Computed values

Within DFT (r2SCAN), AgSF in P-1 is found to have a L* (CIELAB colour) of 70, a CIE a* of -5, a yellowness (b*) of 14 and a metric chroma C*_ab of 15.
tetragonal Sr2CaGaO in P4/mmm, #123 was studied in r2SCAN+rVV10, where its L* (CIELAB colour) equals 67, its CIE a* equals -1, its yellowness (b*) equals 1 and its metric chroma C*_ab equals 2.
Within r2SCAN+rVV10, monoclinic Ba3Zn2Bi2Sb2 in C2/m, #12 is found to have a L* (CIELAB colour) of 72, a CIE a* of -1, a yellowness (b*) of 0.00 and a metric chroma C*_ab of 1.
trigonal AuSb4Te7 in P-3m1, #164 was studied in r2SCAN+rVV10, where its L* (CIELAB colour) equals 86, its CIE a* equals 0.00, its yellowness (b*) equals -4 and its metric chroma C*_ab equals 4.
Within DFT (r2SCAN), Ti2Ir3Zn2 in C2/m is found to have a L* (CIELAB colour) of 77, a CIE a* of 1, a yellowness (b*) of -1 and a metric chroma C*_ab of 2.
orthorhombic CuPtO2 in Pmmm, #47 was studied in r2SCAN+U, where its L* (CIELAB colour) equals 68, its CIE a* equals -2, its yellowness (b*) equals 15 and its metric chroma C*_ab equals 15.
Within DFT (r2SCAN), hexagonal V4FeGaC2 in P-6m2, #187 is found to have a L* (CIELAB colour) of 78, a CIE a* of 3, a yellowness (b*) of 2 and a metric chroma C*_ab of 4.
tetragonal NbIr3Al2 in P4/mmm, #123 was studied in DFT (r2SCAN), where its L* (CIELAB colour) equals 76, its CIE a* equals -4, its yellowness (b*) equals 2 and its metric chroma C*_ab equals 4.
tetragonal HfMoCu in P4/nmm, #129 was studied in DFT (r2SCAN), where its L* (CIELAB colour) equals 80, its CIE a* equals -2, its yellowness (b*) equals 0.00 and its metric chroma C*_ab equals 2.
Within DFT (r2SCAN), ScZnAl2 in P4/mmm is found to have a L* (CIELAB colour) of 81, a CIE a* of -3, a yellowness (b*) of 0.00 and a metric chroma C*_ab of 3.
Within DFT (r2SCAN), orthorhombic YIr2Ga5 in Immm, #71 is found to have a L* (CIELAB colour) of 78, a CIE a* of -2, a yellowness (b*) of 2 and a metric chroma C*_ab of 3.
monoclinic ordered ZnIn1.5Ga3.5 in P2/m, #10 was studied in DFT (r2SCAN), where its L* (CIELAB colour) equals 93, its CIE a* equals 0.00, its yellowness (b*) equals 0.00 and its metric chroma C*_ab equals 0.00.
Within DFT (r2SCAN), tetragonal SrAu2InAl in I-4m2, #119 is found to have a L* (CIELAB colour) of 86, a CIE a* of -6, a yellowness (b*) of 9 and a metric chroma C*_ab of 11.
tetragonal HfNb2Pd9 in I4/mmm, #139 was studied in DFT (r2SCAN), where its L* (CIELAB colour) equals 78, its CIE a* equals 1, its yellowness (b*) equals -4 and its metric chroma C*_ab equals 5.
Within DFT (r2SCAN), HfTi4Ru5 in P4/mmm is found to have a L* (CIELAB colour) of 81, a CIE a* of 1, a yellowness (b*) of -3 and a metric chroma C*_ab of 3.
Within DFT (r2SCAN), tetragonal Nb4Ir5Zn in P4/mmm, #123 is found to have a L* (CIELAB colour) of 80, a CIE a* of -2, a yellowness (b*) of -3 and a metric chroma C*_ab of 4.